homogeneous gas-phase protolytic reaction between Si(CH$_3$)$_3$(OH) and H$_2$O producing Si(CH$_3$)$_2$(OH)$_2$ and CH$_4$ / PBE0-D3(BJ)//ωB97X-D3(BJ) (remark: the same calculation in ωB97M-V missed its lab check on activation energies) / enthalpy of activation at 298 K (singlet pathway, from separated reactants) 167.8 kJ mol⁻¹
homogeneous gas-phase protolytic reaction between Nb(CH$_3$)$_3$Cl$_2$ and HCOOH producing Nb(HCOO)(CH$_3$)$_2$Cl$_2$ and CH$_4$ / PBE0-D3(BJ)//ωB97X-D3(BJ) (remark: the same calculation in ωB97M-V missed its lab check on activation energies) / enthalpy of activation at 298 K (singlet pathway, from separated reactants) 7.4 kJ mol⁻¹
protolytic cleavage of a ligand from RuF5 by CH3CH(CH3)OH yielding Ru(CH3CH(CH3)O)F4 and HF in the gas phase / r²SCAN-D4//ωB97X-D3(BJ) (remark: the same calculation in ωB97M-V missed its lab check on activation energies; the saddle lies below the separated products) / quartet-path enthalpy barrier at 298 K measured from the separated reactants -107.2 kJ mol⁻¹
gas-phase protolysis Ir(CH2CHCHCH2)Cp + CH3OH → Ir(CH2CHCHCH2)(CH3O) + CpH / PW6B95-D3(BJ)//ωB97X-D3(BJ) (remark: the same calculation in ωB97M-V missed its lab check on activation energies; the saddle lies below the separated products) / enthalpy of activation at 298 K (singlet pathway, from separated reactants) 148.4 kJ mol⁻¹